First-principles data

When ZrMnSrN₃ [P2₁/m] is calculated with MACE-MPA-0 (machine-learned potential) (remark: without LO-TO splitting), the highest phonon wavenumber at q = 0 (without LO–TO splitting) is 626 1/cm.
When Hf substituting for Sn in Sr2SnO4 [Cmce] (1 in 4) is calculated with vdW-DF2 (remark: doubtful: it includes the strain energy of another functional's geometry), the substitution energy is -6.72 eV.
We ran DFT (r2SCAN) on a bromine-for-carbon substitution (Br_C) in AlTi₃C [R3̄m] (sublattice concentration 1/7) and found that its a-axis length is 5.979 Å, its c-axis length is 7.336 Å, its average distance from the dopant site to its 6 nearest neighbors is 2.344 Å and its ΔV/V (per-atom volumes) is 4.624 %.
We ran DFT (PBEsol) on a zirconium-for-scandium substitution (Zr_Sc) in InSc₂F₇ [Cmmm] (sublattice concentration 1/8) and found that its net magnetic moment of the simulation cell (spin only) is 0.995 Bohr magnetons and its maximum atom-resolved spin moment is 0.246 Bohr magnetons.
When Zn₄FeZr₅ [P4/mmm] is calculated with DFT (r2SCAN), the net magnetic moment μ is 0.04 μB per atom.
We ran hybrid DFT (HSE06) on a phosphorus-for-oxygen substitution (P_O) in Sn₂CN₂O [Pccn] (sublattice concentration 1/8) and found that its substitution energy is 4.72 eV.
When a (112̄0)-oriented surface of Sr₂CN₂F₂ [P3̄m1] (film thickness 8.0 Å) is calculated with r²SCAN+D4, the surface formation energy is 0.66 J m⁻².
When a neutral chlorine self-interstitial (Clᵢ) in IrNiKCl₆ [P312] (27-atom supercell, referenced to the pure elements) is calculated with DFT (PBEsol), the E_f is 0.64 eV.